{"compound": "BiSbSe2Te", "system": "sheet", "method": "optB86b-vdW", "remark": "doubtful: it includes the strain energy of another functional's geometry", "E_mix (reference: Bi2Se2Te and Sb2Se2Te sheets of the same type) [meV/atom]": 0.779}
{"compound": "BiSb5Se6Te3", "system": "freestanding sheet", "method": "GGA-PBE", "remark": "doubtful: the cell and its end members may not have kept one structure", "E_mix (reference: Bi2Se2Te and Sb2Se2Te sheets of the same type) [meV/atom]": -0.479}